r2SCAN meta-GGA run on Ir₃Te₂ [R32] finished: mean nearest-neighbor separation = 2.591 Å, a = 6.611 Å, c lattice constant = 7.960 Å, mean bond length between the Ir site and its 8 nearest neighbours = 2.736 Å
r2SCAN meta-GGA run on V₅Si [Cmmm], +2% equibiaxial strain in (001), other strain components zero finished: mean nearest-neighbor separation = 2.572 Å, smallest first-neighbour distance of silicon = 2.602 Å, longest Si bond length in the first coordination shell = 3.126 Å
GGA-PBEsol run on MnPbF₆ [P1̄], constrained to the MnSnF₆ lattice finished: mean nearest-neighbor separation = 1.889 Å, mean bond length between the Pb site and its 6 nearest neighbours = 2.447 Å
r2SCAN meta-GGA run on barium ozonide (BaO₆) [C2/c], [001], [010] shear strain component = +3.6% finished: mean nearest-neighbor separation = 1.515 Å, smallest first-neighbour distance of barium = 2.732 Å, longest Ba bond length in the first coordination shell = 2.989 Å
r2SCAN meta-GGA run on Nb₄Pd₄Si₃Ge [Pm], -3.6% strain along [010], no Poisson relaxation finished: mean nearest-neighbor separation = 2.481 Å, smallest first-neighbour distance of palladium = 2.362 Å, longest Pd bond length in the first coordination shell = 3.135 Å
GGA-PBEsol run on Cs2InBiI6 [R3], +1.5% shear strain between [1-100] and [0001] finished: mean nearest-neighbor separation = 3.249 Å, smallest first-neighbour distance of iodine = 3.067 Å, longest I bond length in the first coordination shell = 3.222 Å
HSE06 hybrid DFT run on CsHgGaF₆ [P312], [112̄0], [11̄00] shear strain component = +1.5% finished: mean nearest-neighbor separation = 2.078 Å, smallest first-neighbour distance of cesium = 3.008 Å, longest Cs bond length in the first coordination shell = 3.035 Å
r2SCAN meta-GGA run on ZrTiPd₂ [P4/mmm], -1.5% equibiaxial strain in (001), other strain components zero finished: mean nearest-neighbor separation = 2.719 Å, smallest first-neighbour distance of zirconium = 2.961 Å, longest Zr bond length in the first coordination shell = 3.055 Å
r²SCAN+rVV10 run on orthorhombic germanium monosulfide, [010], [001] shear strain component = +5.4% finished: mean nearest-neighbor separation = 2.403 Å, smallest first-neighbour distance of sulfur = 2.403 Å, longest S bond length in the first coordination shell = 2.443 Å
r2SCAN meta-GGA run on LuGaB2O6 [R-3], +3% biaxial strain in the (0001) plane, other dimensions held finished: mean nearest-neighbor separation = 1.550 Å, smallest first-neighbour distance of oxygen = 1.394 Å, longest O bond length in the first coordination shell = 1.394 Å
GGA-PBEsol run on Ta₄Pd₄AgAu₃ [C2], constrained to the V₄Pd₄AgAu₃ lattice finished: mean nearest-neighbor separation = 2.722 Å, mean bond length between the Ta site and its 12 nearest neighbours = 2.745 Å
r2SCAN meta-GGA run on NbVReMoB₄ [Amm2], +1% equibiaxial strain in (100), other strain components zero finished: mean nearest-neighbor separation = 2.062 Å, smallest first-neighbour distance of rhenium = 2.289 Å, longest Re bond length in the first coordination shell = 2.463 Å